DFT results

Q: What does r²SCAN+rVV10 and r²SCAN give for Ba4 Se3 Si2 Te5 [P1]?
A: The maximum longitudinal piezoelectric modulus e is 0.09 C/m², the maximum longitudinal piezoelectric strain coefficient is 2.5 pC/N, the maximum shear piezoelectric coefficient d is 4.2 pC/N, the absolute value of the hydrostatic piezoelectric modulus d_h is 0.7 pC/N, the maximum g_33 over all directions is 23.7 mV m/N and the max. coupling kt² is 0.1 %.

Task: estimate the r²SCAN+rVV10 result for C4H2N5O6Rb [Pc] (remark: without LO-TO splitting).
Answer: maximum zone-center phonon frequency (no LO-TO splitting) 3253 cm⁻¹

Task: estimate the r²SCAN with spin–orbit coupling result for half-Heusler HfIrBi (remark: The undoped crystal's own electrons and holes change the coefficient by 10 μV/K or more up to 10¹⁹ per cm³ at 300 K, up to 10²⁰ at 600 K and up to 10²⁰ at 900 K, and the second set's often at heavier doping and lower temperature too. Those values, of which some even have their sign reversed, hang on the gap, and on giving electrons and holes the same relaxation time. HSE06 gives these bands no gap).
Answer: undoped Seebeck coefficient at room temperature -31 uV/K, undoped Seebeck coefficient at 600 K -25 uV/K and undoped Seebeck coefficient at 900 K -18 uV/K

Q: What does r²SCAN with spin–orbit coupling give for holes in Ge2SiS4 [P21/c]?
A: The highest power factor normalised by the relaxation time at room temperature is 9.5 ×10¹⁰ W/(m K² s), the highest power factor normalised by the relaxation time at 600 K is 15 ×10¹⁰ W/(m K² s) and the highest power factor normalised by the relaxation time at 900 K is 17 ×10¹⁰ W/(m K² s).

Task: estimate the DFT (r2SCAN) result for GaSb3(PO4)6 [R3].
Answer: largest linear electro-optic coefficient 0.20 pm/V, maximum electro-optic figure of merit n³r 0.93 pm/V and max. EO figure of merit n³r/ε_r (ε_r parallel to the field) 0.14 pm/V

Q: What does HSE06 with spin–orbit coupling give for p-type carriers in copper nitride Cu3N [Pm-3m]?
A: The largest ratio of power factor to scattering time at room temperature with a thermopower of at least 100 μV/K in magnitude is 11 ×10¹⁰ W/(m K² s).

Task: estimate the PBEsol with spin–orbit coupling result for the La-Pd-Au compound LaPdAu4 [P-6m2].
Answer: plasma energy ħω_p 4.0 eV, RMS Fermi speed 0.53 ×10⁶ m/s, Fermi-level density of states g(E_F) summed over spin 0.42 per eV per atom, electron-phonon interaction constant λ_el-ph 0.40, transport electron-phonon coupling constant 0.39 and energy below which phonons contribute 50% of the transport coupling constant λ_tr 6.5 meV

Q: What does DFT (r2SCAN) give for Ca2Al(SO4)2ClF2·4H2O [I4/m] (remark: without LO-TO splitting)?
A: The maximum zone-center phonon frequency (no LO-TO splitting) is 3499 cm⁻¹.